First-principles data

| Compound | Case | Method | Remark | Result |
|---|---|---|---|---|
| α-quartz SiO2(0001) slab at a geminal hydroxyl coverage of 9.7 OH/nm² | etch step (*O)SiF3 + Cl2(g) → *OCl + SiClF3(g) (Cl2 breaking the last Si-O back bond; once the site has reacted with 1 HF), 1.44 nm² surface cell | transition-state theory on HSE06-D3(BJ)//r²SCAN+rVV10 | r2SCAN+rVV10 missed its lab check on barriers; a lower path may exist | log₁₀ of the barrier-crossing rate (s⁻¹ per free site) from the gas phase at 25 °C and 1 Torr -51.1; log₁₀ of the barrier-crossing rate (s⁻¹ per free site) from the gas phase at 250 °C and 1 Torr -28.5; log₁₀ of the barrier-crossing rate (s⁻¹ per free site) from the gas phase at 600 °C and 1 Torr -16.3; common logarithm of the rate coefficient in s⁻¹ for crossing the barrier from the adsorbed state at 25 °C -44.5; common logarithm of the rate coefficient in s⁻¹ for crossing the barrier from the adsorbed state at 250 °C -20.7 |
| silicon (100)-(2×1) with a single fluorine on each dimer atom | etch step (*Si)GeF3 + HF(g) → *SiH + GeF4(g) (HF breaking the last Ge-Si back bond; once the site has reacted with 2 F2; Ge in place of the reacting Si atom), 1.18 nm² surface cell | transition-state theory on r²SCAN+rVV10 | this method missed its lab check on barriers | log10 r (r in s⁻¹ per free site) from the gas phase at 1 Torr, 25 °C -23.5; log10 r (r in s⁻¹ per free site) from the gas phase at 1 Torr, 250 °C -12.3; log10 r (r in s⁻¹ per free site) from the gas phase at 1 Torr, 600 °C -6.2; log10 of the unimolecular rate constant in s⁻¹ at 25 °C, adsorbed state to transition state -20.1; log10 of the unimolecular rate constant in s⁻¹ at 250 °C, adsorbed state to transition state -6.1; log10 of the unimolecular rate constant in s⁻¹ at 600 °C, adsorbed state to transition state 1.4 |